Computed values

| Compound | Symmetry | Theory | Cell volume per atom [A^3/atom] |
|---|---|---|---|
| Hf3ZrC4 | Pm-3m, no. 221 | r²SCAN | 13 |